{"compound": "orthorhombic Rb2Mn3Te4", "space_group": "Ibam", "system": "transition: Néel", "method": "HSE06 fit to orders", "molecular-field Néel point (HSE06 fit to ordered spin states) [K]": 567, "Curie-Weiss temperature from HSE06 energy mapping [K]": -840, "HSE06 spin-wave bandwidth from exchange constants fitted to magnetic orderings [meV]": 66, "spin-wave velocity v_sw from exchange constants fitted to magnetic orders in HSE06 [km/s]": 16.2}